PBEsol gives CuPdCa2P2 (P-6m2, #187) a lowest optical phonon frequency at Γ (imaginary shown as negative) of 86.45 cm-1, a phonon resistivity ρph perpendicular to c at T = 300 K of 14.56 μΩ-cm, an electron-phonon interaction constant lambda of 0.284 and an electron mean free path at 300 K of 10.86 nm.
PBEsol predicts that InScS2 (R3m, #160) has a lowest optical phonon frequency at Γ (imaginary shown as negative) of 48.29 cm-1.
MEAM (force field) gives fluorite-type Al2Pt (Fm-3m, #225) (+3.38% shear strain between [001] and [110]) a lowest optical phonon frequency at Γ (imaginary shown as negative) of 315.1 cm-1.
MACE-MPA-0 (machine-learned potential) predicts that V2Zn3O8 (P-1, #2) (at 5 GPa) has a lowest optical phonon frequency at Γ (imaginary shown as negative) of 50.53 cm-1.
r2SCAN gives NiAuSn2 (P-3m1) a lowest optical phonon frequency at Γ (imaginary shown as negative) of 85.21 cm-1.
rVV10 gives He (Pm-3n) (remark: doubtful: two programs disagree under rVV10) a lowest optical phonon frequency at Γ (imaginary shown as negative) of -28.76 cm-1.
r2SCAN predicts that V2HfN (P4/nmm, #129) has a lowest optical phonon frequency at Γ (imaginary shown as negative) of 81.40 cm-1.
HSE06 gives orthorhombic SnCd2O4 (+1.2% shear strain between [001] and [010]) a lowest optical phonon frequency at Γ (imaginary shown as negative) of 76.77 cm-1.
HSE06 predicts that GaIr2Zr (I4/mmm, #139) (on the lattice of TiIr2Ga) has a lowest optical phonon frequency at Γ (imaginary shown as negative) of 156.8 cm-1.
MACE-MPA-0 (machine-learned potential) predicts that In2CdSiN4 (I-42m, #121) (at 5 GPa) has a lowest optical phonon frequency at Γ (imaginary shown as negative) of 102.3 cm-1.
r2SCAN predicts that SnB2TiS6 (R-3) has a lowest optical phonon frequency at Γ (imaginary shown as negative) of 45.77 cm-1.
r2SCAN+rVV10 gives HgGaI (P3m1) a lowest optical phonon frequency at Γ (imaginary shown as negative) of 54.80 cm-1.
PBEsol predicts that Cd3Pt4In (I4/mmm) has a lowest optical phonon frequency at Γ (imaginary shown as negative) of 69.47 cm-1.
MACE-MPA-0+D3(BJ) (machine-learned potential) gives Sc2Se3 (C2/m) a lowest optical phonon frequency at Γ (imaginary shown as negative) of 58.14 cm-1.
PBEsol predicts that ZnSbSe (Pmn21, #31) has a lowest optical phonon frequency at Γ (imaginary shown as negative) of 34.85 cm-1.
PBEsol predicts that AlCu4Mg (F-43m, #216) has a lowest optical phonon frequency at Γ (imaginary shown as negative) of 76.03 cm-1.
PBEsol predicts that AuTa (P4/nmm, #129) has a lowest optical phonon frequency at Γ (imaginary shown as negative) of 50.99 cm-1.
PET-MAD-S 1.6+D3(BJ) (machine-learned potential) predicts that ordered AlP0.5As0.375Sb0.125 (P3m1, #156) has a lowest optical phonon frequency at Γ (imaginary shown as negative) of 35.91 cm-1.
MACE-MPA-0+D3(BJ) (machine-learned potential) gives In2CdSiO6 (R3, #146) a lowest optical phonon frequency at Γ (imaginary shown as negative) of 103.5 cm-1.
EAM (force field) predicts that Pd2CuAl3 (P-3m1) has a lowest optical phonon frequency at Γ (imaginary shown as negative) of 43.62 cm-1.
r2SCAN gives Bi2O2Se (I4/mmm) (+0.5% uniaxial strain along [001]) a lowest optical phonon frequency at Γ (imaginary shown as negative) of 14.73 cm-1.
MACE-MPA-0 (machine-learned potential) predicts that GaCdNaTe3 (Cm, #8) has a lowest optical phonon frequency at Γ (imaginary shown as negative) of 25.03 cm-1.
r2SCAN gives Cd3Zn3S2Te4 (P3m1) (+1.12% shear strain between [1-100] and [0001]) a lowest optical phonon frequency at Γ (imaginary shown as negative) of 20.07 cm-1.
r2SCAN gives Al3NiW2 (R-3m, #166) (on the lattice of Ta2NiAl3) (remark: doubtful) a lowest optical phonon frequency at Γ (imaginary shown as negative) of 94.00 cm-1.